When the A-type step on the (111) surface of nickel disilicide (fluorite (C1) lattice, unreconstructed, monolayer-high step) is calculated with PBEsol (remark: the same calculation in r2SCAN+rVV10 missed its lab check), the step formation energy β per unit length extrapolated to infinite terrace width from 5.5–15.4 Å wide terraces is 206.1 meV/Å. When tetragonal titanium trialuminide [I4/mmm] (D022 structure, shear on the (001) plane in the [010] direction, remaining stresses relaxed to zero) is calculated with r2SCAN, the linear-elastic shear modulus is 105 GPa. We ran PBEsol on r2SCAN geometries on interstitially incorporated Zn in amorphous Ni50Ta50 (largest-void insertion with ionic relaxation, mean of the per-site values) (remark: not checked against measurements; a learned potential made the glass) and found that its solution energy relative to bulk Zn is 0.67 eV and its solution energy at the transition state of the lowest-barrier hop (bulk Zn reference) is 1.86 eV. We ran HSE06 on r2SCAN geometries (VASP) on As_B at the (111) CTB in cubic boron monoarsenide [F-43m] (rotational twin, charge state 0) (remark: not checked against measurements) and found that its E_seg at the site nearest the fault plane, negative for binding is 0.076 eV and its minimum segregation energy among sites near the fault, negative if attractive is -0.255 eV. We ran ωB97X-D3(BJ) on the exchange reaction WCl5(g) + GeH4(g) → WHCl4(g) + GeH3Cl(g) and found that its length of the newly formed W–H bond in the first product is 1.68 Å, its Mayer bond index for the W-H bond formed in the first product is 0.93, its Hirshfeld charge q(W) in the first product is 0.49 e, its length of the newly formed Ge–Cl bond in the second product is 2.15 Å, its Mayer bond order of the new Ge-Cl bond in the second product is 1.01 and its Hirshfeld charge at the Ge center of the second product is 0.33 e. When AlI3 adsorbed on the CH2CHCH2-precovered (3.2 nm⁻²), Al/Ni-terminated NiAl(110) surface (slab cell with a surface area of 0.94 nm²) is calculated with rev-vdW-DF2 (remark: the layer rearranges into a higher form than its reference, and a lower one may exist), the d_min(Al–Ni), adsorbate Al to surface Ni is 2.36 Å, the d_min(I–Ni), adsorbate I to surface Ni is 2.80 Å and the longest Al–I bond in the adsorbed species is 2.79 Å. When H transfer from the CH3CH(CH2)CH3 ligand of adsorbed Ru(CH3CH(CH2)CH3)F4 to the Al/Ru-terminated RuAl(110) surface, giving Ru(CH3C(CH2)CH3)F4* + H* is calculated with RPBE//rev-vdW-DF2 (remark: this method puts whole depositions too far uphill), the surface reaction energy ΔE, each adsorbate in its own cell is -0.42 eV. We ran ωB97M-V/C-PCM//B3LYP-D4 on the aqueous cleavage of the Ga-O bond of GaF2(H2O)-OGa(OH)2(H2O) (a cluster model of Ga2O3) by HF with H3O⁺ (3 further explicit waters, etchant at 1 mol/L, its parts already together, a path on which the metal first binds the new group) (remark: this method missed its lab check; includes the metal's uptake of water; the metal may hold too few waters; forms with a further bridge, which can be much lower, were left out) and found that its product-complex free energy at 25 °C, referenced to the free reactants is -73.6 kJ mol⁻¹.